First-principles data

compound; space group; functional; cell parameter a [angstrom]; b lattice parameter [angstrom]; cell parameter along the c axis [angstrom]
Mg5Zn3O8; Pm; r2SCAN; 5.175; 2.991; 9.910